Compound	Symmetry	System	Functional	Remark	Result
CoO6Pt2 (10-11)	P-31m	d_slab = 12.0 Å	DFT (PBEsol)	-	density of states N(E) averaged over approximately E_F ± 0.2 eV 0.673 states/eV per atom; spin polarisation of the electronic states near the Fermi level -19.63 %; largest single-site spin moment (m_max) 2.102 Bohr magnetons
Ag3Ga2Zn3 (010)	C2/m	d_slab = 5.1 Å	r2SCAN meta-GGA	-	density of states N(E) averaged over approximately E_F ± 0.2 eV 0.299 states/eV per atom
CuPd6Zn2 (100)	Fmmm	d_slab = 8.0 Å	HSEsol	doubtful	density of states N(E) averaged over approximately E_F ± 0.2 eV 0.296 states/eV per atom
RhAl2	P-62m	(10-10) surface, 6.1 Å film	DFT (PBEsol)	-	density of states N(E) averaged over approximately E_F ± 0.2 eV 0.467 states/eV per atom
InPt2Ti2 (100)	P4/mbm	d_slab = 3.7 Å	HSEsol	-	density of states N(E) averaged over approximately E_F ± 0.2 eV 0.811 states/eV per atom
AlV3 (110)	P4/mmm	d_slab = 6.5 Å	SOGGA	-	density of states N(E) averaged over approximately E_F ± 0.2 eV 1.218 states/eV per atom
SnV2 (101)	I4/mmm	d_slab = 15.2 Å	MS0	-	density of states N(E) averaged over approximately E_F ± 0.2 eV 0.807 states/eV per atom
Co2Hf3Rh (100)	Cmmm	d_slab = 9.0 Å	SG4	-	density of states N(E) averaged over approximately E_F ± 0.2 eV 0.685 states/eV per atom
Fe2PdTi3	-	thin film exposing the (110) face, ≈8-Å-thick layer with the outermost Fe substituted by Co, indices in the ordered crystal's lattice basis	DFT (PBEsol)	-	density of states N(E) averaged over approximately E_F ± 0.2 eV 0.837 states/eV per atom
NbGeAs	P4/nmm	(100) surface, 7.1 Å film	r2SCAN meta-GGA	-	density of states N(E) averaged over approximately E_F ± 0.2 eV 0.574 states/eV per atom
AlGa2Zr6	-	thin film exposing the (10-10) face, approximately 13 Å thick, indexed in the unit cell of the ordered structure	DFT (PBEsol)	-	density of states N(E) averaged over approximately E_F ± 0.2 eV 1.437 states/eV per atom
Rh5CuAl4	P4/mmm	-	r2SCAN meta-GGA	-	density of states N(E) averaged over approximately E_F ± 0.2 eV 0.283 states/eV per atom